wurtzite AlN with substitutional Ti (8.33% of cations) and substitutional C (8.33% of anions), cell and ions relaxed to zero stress, single Al44Ti4C4N44 SQS cell by r2SCAN+rVV10 → ECN of Al 4.0, mean Al bond length 1.900 Å, ECN of Ti 4.0, mean Ti bond length 1.948 Å, ECN of N 4.0, mean N bond length 1.900 Å
ordered Hf0.5Zr0.5O2 (Pc), C_O-V_O pair, polar orthorhombic phase, Hf and Zr in alternate (001) planes, charge +1, spin 1/2, on the O site with 2 Hf and 2 Zr at a mean 2.19 Å and the O site with 2 Hf and 2 Zr at a mean 2.19 Å, about C1 symmetry, nucleus: Hf with 5 O at 2.04 to 2.20 Å and 1 C at 2.19 Å, 2.19 Å from the atom with the most spin by HSE06 (remark: this charge is never the stable one) → spin-up minus spin-down electron count in the atom's Voronoi cell 0.006 electrons, N_s↑ − N_s↓ in the atom's PAW sphere -0.001 electrons, atomic d spin population ρ_d (PAW sphere) 0.004 electrons
amorphous In-Ga-O with In:Ga = 3:1, O atom (bonded to 3 In and 1 Ga; 3.33 Å from the defect) at an O vacancy holding one H (charge +1; as H on metal; the missing O was bonded to 3 In and 1 Ga; nearest metals In at 2.0 Å, In at 2.2 Å, In at 2.3 Å, Ga at 2.9 Å and In at 3.7 Å) by HSE06 on r2SCAN geometries (remark: such values missed their lab check; a learned potential made the glass; the sign means little, as η is near 1) → nuclear quadrupole coupling constant C_Q of ¹⁷O 1.73 MHz
Si0.5Ge0.5(100), with OH on each dimer's Si and H on its Ge, on alternate sides of the row, band of the Ge-H stretch of GeH bonded to three Si (one mode per cell), 1.2 nm² per periodic cell by PBEsol (remark: not checked against measurements; one random arrangement of the alloy) → infrared intensity per cell for polarization perpendicular to the surface 14 km/mol